Computed values

Crystal & Case & Functional & Remark & C_Q(¹⁷O) [MHz] & EFG asymmetry parameter η \\
\hline
low-density amorphous InGaZnO$_{4}$ (4.75 g/cm³) & O atom (bonded to 3 In at 2.07 to 2.11 Å), quenched structure 2, no defects & r²SCAN & such values missed their lab check; a learned potential made the glass & 4.87 & 0.36 \\